First-principles data

Task: estimate the LAK on r2SCAN geometries result for an In atom (neighbours O at 2.01, 2.04, 2.06 and 2.16 Å; nearest metal Ga at 3.13 Å; 2.31 Å from the defect) at an O vacancy (charge +1; the missing O was bonded to 2 In and 1 Ga; nearest metals In at 1.7 Å, Ga at 2.0 Å, In at 2.3 Å, In at 3.0 Å and In at 3.4 Å) in amorphous multicomponent oxide with In, Ga and Zn cations in a mole ratio of 3:1:1 (remark: not checked against measurements; a learned potential made the glass; it may ionize in a larger cell; the isotropic part lacks core polarization; this form is never the stable one in HSE06).
Answer: isotropic ¹¹⁵In hyperfine coupling 153 MHz, principal ¹¹⁵In hyperfine value (smallest in size) 141 MHz, principal ¹¹⁵In hyperfine value (middle in size) 143 MHz and principal ¹¹⁵In hyperfine value (largest in size) 176 MHz

Q: What does HSE06 on r2SCAN geometries give for an In atom (neighbours O at 2.10, 2.10, 2.19, 2.20, 2.23 and 2.31 Å; nearest metal Ga at 3.04 Å; 4.02 Å from the defect) at an O vacancy (charge +1; the missing O was bonded to 2 Ga and 1 Zn; nearest metals Ga at 1.6 Å, Ga at 1.9 Å, Zn at 2.1 Å, Zn at 3.0 Å and In at 3.2 Å) in amorphous multicomponent oxide with In, Ga and Zn cations in a mole ratio of 2:1:2 (remark: not checked against measurements; a learned potential made the glass; this method's Ga and In couplings were 30 to 70% too small in two measured radicals; the isotropic part lacks core polarization; this form is never the stable one in HSE06)?
A: The isotropic ¹¹⁵In hyperfine coupling is 28.3 MHz, the principal ¹¹⁵In hyperfine value (smallest in size) is 27.2 MHz, the principal ¹¹⁵In hyperfine value (middle in size) is 27.9 MHz and the principal ¹¹⁵In hyperfine value (largest in size) is 29.8 MHz.